Within DFT-r2SCAN, the CuCo$_7$(100) surface (space group Imm2) (thickness t = 4.9 Å) is found to have a DOS within ~0.2 eV of E$_F$ of 0.851 states/eV per atom, a spin polarization near the Fermi level of -60.89 % and a largest atomic spin magnetic moment of 2.098 μB. Within DFT (LDA), a (010)-oriented film of PtCa$_2$P (thickness ≈ 9 Å, indices referred to the ordered cell) is found to have a DOS within ~0.2 eV of E$_F$ of 0.529 states/eV per atom. ordered W$_{0.1}$Mo$_{0.9}$ (space group P4/mmm) was studied in DFT-PBEsol (remark: doubtful), where its DOS within ~0.2 eV of E$_F$ equals 0.609 states/eV per atom. the Al$_2$AuTi$_3$(110) surface (space group P4/mmm) (thickness t = 6.0 Å) was studied in DFT-PBEsol, where its DOS within ~0.2 eV of E$_F$ equals 1.194 states/eV per atom. Within MS-PBEl, BiSnPt$_2$ (space group Pmmn) is found to have a DOS within ~0.2 eV of E$_F$ of 0.431 states/eV per atom. Within DFT-r2SCAN, the RhBa$_2$(101) surface (space group P4$_2$/mnm) (thickness t = 7.7 Å) is found to have a DOS within ~0.2 eV of E$_F$ of 0.896 states/eV per atom. Within r²SCAN+D3(BJ)-ATM, the (100) surface of Sr2Pd (space group I4/mcm) (7.4 Å film) is found to have a DOS within ~0.2 eV of E$_F$ of 0.469 states/eV per atom. Within DFT-PBEsol, the Au$_4$Pd$_3$Sc$_2$(100) surface (space group C2/m) (thickness t = 8.6 Å) is found to have a DOS within ~0.2 eV of E$_F$ of 0.596 states/eV per atom. Within DFT-HSE06, the PdTa$_4$(010) surface (space group Fmmm) (thickness t = 6.7 Å) is found to have a DOS within ~0.2 eV of E$_F$ of 0.663 states/eV per atom. Al$_2$Mn (space group Fddd) was studied in DFT-HSE06, where its DOS within ~0.2 eV of E$_F$ equals 0.400 states/eV per atom, its spin polarization near the Fermi level equals -49.48 % and its largest atomic spin magnetic moment equals 3.129 μB. Within DFT-PBEsol, the (001) surface of MnGa12 (space group Im-3) (11.2 Å film) is found to have a DOS within ~0.2 eV of E$_F$ of 0.457 states/eV per atom, a spin polarization near the Fermi level of -20.17 % and a largest atomic spin magnetic moment of 2.519 μB. Within DFT-PBEsol, the Pd$_2$PtZr(001) surface (space group Cmcm) (thickness t = 9.2 Å) is found to have a DOS within ~0.2 eV of E$_F$ of 0.324 states/eV per atom. Within DFT-r2SCAN, the Y$_2$SrS$_3$(11-20) surface (space group P-3m1) (thickness t = 5.9 Å) is found to have a DOS within ~0.2 eV of E$_F$ of 0.477 states/eV per atom. The (101) surface of Zr4AgZn (space group P4/mmm) (9.4 Å film) was studied in DFT-HSE06, where its DOS within ~0.2 eV of E$_F$ equals 0.763 states/eV per atom. Within vdW-DF, the L10 NiFe(110) surface (space group P4/mmm) (thickness t = 10.5 Å) is found to have a DOS within ~0.2 eV of E$_F$ of 0.885 states/eV per atom and a largest atomic spin magnetic moment of 2.917 μB. Within TM, FeLuNO (space group P4/mmm) is found to have a DOS within ~0.2 eV of E$_F$ of 0.613 states/eV per atom, an average Fermi velocity of 2.155 10⁵ m/s, a spin polarization near the Fermi level of -76.22 % and a largest atomic spin magnetic moment of 3.460 μB.